Task: estimate the HSE12 result for Pb$_{4}$Mg$_{3}$Se$_{7}$ (C2/m).
Answer: calculated minimum direct band gap 1.866 eV and m$_{h}$* (harmonic average over directions) 0.330 m₀

Task: estimate the SevenNet-l3i5 (machine-learned potential) result for Ni$_{2}$Pt$_{5}$PdCo$_{4}$ (P1).
Answer: bulk modulus B$_{0}$ 219 GPa

Task: estimate the rev-vdW-DF2 result for Cl substituting for S in WSeS (P-6m2) (1 in 8).
Answer: ΔE$_{sub}$ 1.57 eV

Task: estimate the HSE06 result for neutral v$_\text{Sn}$ (site 2 of 2) in Sn$_{3}$ZnMgO$_{8}$ (Cm) (26-atom cell).
Answer: calculated E$_{LUMO}$ − E$_{HOMO}$ 1.335 eV, net spin magnetic moment per cell 4 μB and largest atomic spin magnetic moment 0.754 μB

Task: estimate the PBEsol result for Ga substituting for Mg in K2MgC2O6 (R-3m) (1 in 4).
Answer: net spin magnetic moment per cell 1 μB and largest atomic spin magnetic moment 0.325 μB

Task: estimate the PET-OMAD-S (machine-learned potential) result for a (001)-oriented Ni$_{2}$Ir surface (I4/mmm) (10.3 Å film).
Answer: surface energy per unit area 2.27 J m⁻²

Task: estimate the PBEsol result for a (10$\bar{1}$0)-oriented Pd$_{2}$Te$_{3}$ surface (P$\bar{3}$m1) (14.2 Å film).
Answer: surface energy per unit area 0.56 J m⁻²

Task: estimate the HSE03 result for Zr substituting for V (site 1 of 3) in NbVNi (Amm2) (1 in 12).
Answer: average DOS within approximately ±0.4 eV of the Fermi level 0.845 states/eV per atom

Q: What does PBEsol+U give for neutral v$_\text{N}$ in CoNaK$_{2}$N$_{6}$O$_{12}$ (Fm$\bar{3}$) (44-atom cell)?
A: The net spin magnetic moment per cell is 1.002 μB and the largest atomic spin magnetic moment is 0.433 μB.

Q: What does TASK give for Se$_\text{Br}$ in KHBr$_{2}$ (I4/mcm) (1 in 16)?
A: The calculated widest gap in the density of states around E$_{F}$ is 5.414 eV and the calculated E$_{LUMO}$ − E$_{HOMO}$ is 1.074 eV.

Q: What does SevenNet-l3i5 (machine-learned potential) give for IrY$_{3}$O (Cmcm)?
A: The V/N is 20.2 Å³ per atom.

Task: estimate the HISS result for a (010)-oriented CuBSSe surface (Cc) (3.6 Å film).
Answer: calculated energy band gap 3.28 eV

Q: What does r2SCAN give for neutral Zn$_\text{Cd}$ (site 2 of 4) in ZnCd$_{4}$STe$_{4}$ (Cm) (30-atom cell, from the pure elements)?
A: The defect formation enthalpy ΔH$_{f}$ is -0.01 eV.

Q: What does HSE06 give for a (11$\bar{2}$0)-oriented CrKSeTe surface (R3m) (5.9 Å film)?
A: The net magnetization is 0.75 μ_B/atom.

Q: What does r2SCAN give for Li$_\text{Cr}$ in Cu3Au-type Pt$_{3}$Cr (1 in 8)?
A: The average DOS within approximately ±0.4 eV of the Fermi level is 1.084 states/eV per atom, the spin polarization near the Fermi level is 44.11 %, the net spin magnetic moment per cell is 20.6 μB and the largest atomic spin magnetic moment is 3.162 μB.

Task: estimate the r2SCAN result for Al$_{2}$Ag$_{4}$Mg (R$\bar{3}$m).
Answer: a-axis lattice constant 4.511 Å and unit cell dimension c 21.02 Å

Task: estimate the r2SCAN+D3(BJ)-ATM result for neutral H$_\text{i}$ in TaZr$_{2}$Hf$_{2}$S$_{10}$ (P$\bar{3}$m1) (45-atom cell).
Answer: average DOS within approximately ±0.4 eV of the Fermi level 0.290 states/eV per atom

Q: What does LDA give for Ag$_{2}$Mg$_{3}$Sr (P6/mmm)?
A: The average DOS within approximately ±0.4 eV of the Fermi level is 0.510 states/eV per atom.

Q: What does PBEsol give for CoRh$_{2}$Ti (C2/m)?
A: The a-axis lattice constant is 5.323 Å, the cell parameter along the b axis is 5.326 Å, the unit cell dimension c is 3.628 Å, the crystallographic density D$_{x}$ is 10.09 g/cc, the average nearest-neighbor distance is 2.614 Å and the average distance from Co to its 12 nearest neighbors is 2.630 Å.

Q: What does HSEsol give for a (100)-oriented ScGeTaO$_{6}$ surface (P4$_{2}$nm) (9.3 Å film)?
A: The calculated energy band gap is 4.26 eV.

Q: What does PBEsol give for CoAgRb$_{2}$Cl$_{6}$ (P$\bar{3}$m1)?
A: The bulk modulus B$_{0}$ is 12 GPa.

Q: What does r2SCAN give for a thin film exposing the (100) face of Ni$_{5}$Pt$_{2}$Fe$_{2}$ (about 12 Å thick (on the ordered crystal's own axes), with Pd for the outermost Ni)?
A: The average DOS within approximately ±0.2 eV of the Fermi level is 0.756 states/eV per atom, the spin polarization near the Fermi level is -58.63 % and the largest atomic spin magnetic moment is 3.146 μB.

Task: estimate the LDA result for a thin film exposing the (11$\bar{2}$0) face of IrKF$_{6}$ (about 8 Å thick (on the ordered crystal's own axes), with Br for the outermost F).
Answer: conduction band minimum below the vacuum level 5.79 eV

Q: What does HSE06 give for the (010) surface of CdHg4S2Se3 (Imm2) (8.5 Å film) (remark: doubtful: it includes the strain energy of another functional's geometry)?
A: The surface energy per unit area is 0.19 J m⁻².

Task: estimate the PBEsol result for the (11-20) surface of Lu2Te3 (R-3) (14.6 Å film).
Answer: ionisation energy 5.50 eV

Task: estimate the optB86b-vdW result for the (010) surface of TiWNi2Si2 (P21/m) (9.0 Å film) (remark: doubtful: it includes the strain energy of another functional's geometry).
Answer: surface energy per unit area 2.85 J m⁻²

Task: estimate the SOGGA result for a (11$\bar{2}$0)-oriented Fe$_{2}$Si surface (P$\bar{3}$m1) (7.8 Å film) (remark: doubtful: it includes the strain energy of another functional's geometry).
Answer: surface energy per unit area 2.71 J m⁻²

Q: What does r2SCAN give for Pt$_{5}$Rh$_{3}$Ag (Fmm2)?
A: The V/N is 15.0 Å³ per atom.

Task: estimate the LDA result for a (11$\bar{2}$0)-oriented Ni$_{3}$PtCo surface (R3m) (5.1 Å film).
Answer: net magnetization 0.82 μ_B/atom

Q: What does HSE06 give for In$_{5}$Zn$_{2}$Zr$_{4}$ (P2/m)?
A: The formation energy per atom is -0.37 eV per atom.

Task: estimate the PET-OMAD-S (machine-learned potential) result for a (001)-oriented Au$_{3}$Pd$_{2}$La$_{2}$ surface (C2/m) (6.7 Å film).
Answer: surface energy per unit area 1.10 J m⁻²

Q: What does PET-OMAD-S+D3(BJ) (machine-learned potential) give for ordered HgTe$_{0.5}$S$_{0.5}$ (P1)?
A: The formation energy per atom is -0.14 eV per atom.